zincblende GaP, Ir incorporated on the Ga sublattice (Ir_{Ga}) by HSE06 hybrid DFT (remark: a charge may not be stable) -> most positive stable charge state 2 e
vacancy on a Se site near the interface of amorphous Al2O3 on monolayer WSe2, interface 1, 1.6 Å into the single-layer WSe2, bonded to 3 W by TASK (remark: one site in one model; shallow levels aren't counted; includes a wider rearrangement of the stack) -> thermodynamically stable charge state for a Fermi energy at the VBM of single-layer WSe2 0.00 e, most stable charge state for E_F at the CBM of single-layer WSe2 -1 e
non-crystalline In–Ga–Zn oxide with [In]:[Ga]:[Zn] = 2:3:1, O atom (bonded to 2 In and 1 Zn at 1.88 to 2.09 Å), defect-free, melt-quenched sample 4 by r2SCAN meta-GGA (remark: such values missed their lab check; a learned potential made the glass) -> ¹⁷O QCC (C_Q) 6.01 MHz, η_Q 0.55
SiO2(101) (α-cristobalite, 4.9 single silanols/nm²), band of the rock of CH3 bonded to N (the highest in wavenumber of 3 such; 3 modes per cell) at the reacting site after the step O-SiMe3* + Sn(NMe2)4 → O-Sn(NMe2)3* + SiMe3(NMe2) (earlier: SiMe3(NMe2) binds at O-H and loses NMe2 as HNMe2), in-plane cell area of 1.6 nm² by DFT (PBEsol) (remark: not checked against measurements; the product may have lower forms; rough, from few k-points) -> infrared band strength per cell, summed over the two in-plane axes 7.0 km/mol
hexagonal La2O3 [P-3m1], Bi on La's site, net spin 0 μB at charge +2 and 1 μB at charge +1 by HISS + one-dimensional multiphonon theory with HSE06 coupling (remark: one charge is never the lowest (negative U); one vibration describes it poorly; other routes probably dominate; such values missed their lab check badly, and real capture can be far faster) -> direct non-radiative multiphonon capture cross-section for electrons at room temperature, defect initially in charge state +2 2.1e-24 cm²
MoBr4* + Si* → MoBr3* + SiBr* on the Si-terminated (10-11) surface of hexagonal MoSi2 by rev-vdW-DF2 (remark: this method puts whole depositions too far uphill; the surface itself rearranges) -> reaction energy with each species adsorbed separately -0.28 eV
splitting of surface-bound MoBr4 into adsorbed MoBr3 and one bromine adatom on the silicon-terminated (110) face of Mo3Si precovered with 14.8 hydrogen atoms per square nanometer, in-plane cell area 1.35 nm² by harmonic transition-state theory on r²SCAN+rVV10//rev-vdW-DF2 (remark: the same calculation in rev-vdW-DF2 missed its lab check on clean surfaces' barriers; the layer rearranges into a higher form than its reference, and a lower one may exist; an adsorbed state may be short-lived; may be too fast, as any rise to the separated fragments isn't counted) -> 200 °C forward rate constant, log10(k/s⁻¹) 8.4, 300 °C forward rate constant, log10(k/s⁻¹) 9.1, 400 °C forward rate constant, log10(k/s⁻¹) 9.7
glassy Ga2O3, reaction Ga-O + H2S → Ga-SH + H-O of one molecule with one Ga-O bond, local geometry of one bond selected for a low transition state: length 1.91 Å, Ga–O–Ga angles involving it 120° and 121°, 5 O nearest neighbours at the attacked Ga, 3 Ga at the leaving O by PBE0-D3(BJ) on r²SCAN+rVV10 geometries (remark: barely checked against measurements; a learned potential made the glass; other bonds change too; probably about 0.2 eV too low, to judge by coupled cluster on molecules; the search is unsure in glasses with a metal; the attacked bond doesn't fully break) -> TS energy (relative to the isolated molecule and bare glass) 0.57 eV, transition-state energy above the molecule's lowest state beside the bond 0.66 eV
HfO2 [Pca2_1, No. 29], Ta–Y defect pair (Ta_{Hf}–Y_{Hf}), charge -1, spin 1/2, about C1 symmetry, nucleus: Ta with 7 O at 1.95 to 2.29 Å, part of the defect and with the most spin by r²SCAN on HSE06 geometries (remark: the electron may be partly the host's own) -> net spin within the atom's Voronoi cell 0.680 electrons
gaseous AuCl(C2H4), name: chloro(ethylene)gold by binary-encounter-Bethe (BEB) theory on G0W0 levels//ωB97X-D3(BJ) (remark: not checked against measurements) -> electron-impact total ionization cross section (TICS) at 70 eV 15.6 Å², electron-impact total ionization cross section (TICS) at 100 eV 15.1 Å², electron-impact total ionization cross section (TICS) at 200 eV 12.1 Å², electron-impact total ionization cross section (TICS) at 500 eV 7.13 Å², electron-impact total ionization cross section (TICS) at 1000 eV 4.33 Å²
C [Fd-3m, No. 227], Al–Ge defect pair (Al_{C}–Ge_{C}), lowest-energy structure taken separately for each charge by DD-r²SCAN (remark: the pair may not be bound) -> minimum eigenvalue of the elastic dipole tensor P(q = -1), electron chemical potential at the VBM (positive for a defect that expands the host) 52.8 eV, intermediate principal double-force moment of the defect (elastic dipole, positive = expansive), charge -1, Fermi level at the top of the valence band 65.4 eV, largest principal elastic dipole component, q = -1, Fermi level referenced to and set at the VBM (positive sign for lattice dilation) 65.4 eV
rhombohedral NbLiO3 [R3c, No. 161], Rh incorporated on the Nb sublattice (Rh_{Nb}) by HSE06 hybrid DFT -> ZPL position for electron capture by a center of charge -1 2.79 eV, reorganisation energy λ for electron capture by a centre of charge -1 0.88 eV, mean energy of the phonons coupled to electron capture by a center of charge -1 84 meV, S (Huang–Rhys, lower bound) for e⁻ capture at q = -1 10.4, classical barrier height E_b for radiationless electron capture at defect charge -1 1.05 eV, peak emission energy E_em for electron capture at charge -1 (if radiative) 1.92 eV